First-principles data

HSEsol run on Pr2O2S (P-3m1) finished: largest atomic spin magnetic moment = 1.897 Bohr magnetons
hybrid DFT (HSE06) run on Sr2RuPbO6 (P4/mmm) finished: largest atomic spin magnetic moment = 1.259 Bohr magnetons
r2SCAN+rVV10 run on FeBi2F8 (C2/m), +1.5% isotropic strain within the (001) plane finished: largest atomic spin magnetic moment = 3.529 Bohr magnetons, energy relative to the unstrained structure = 2.176 meV atom⁻¹, average in-plane normal stress (+ tensile, − compressive) = 1.601 GPa
HSE06+D3(BJ) run on Ca2FeO3Br (P4/nmm) (remark: not the ground state) finished: largest atomic spin magnetic moment = 4.015 Bohr magnetons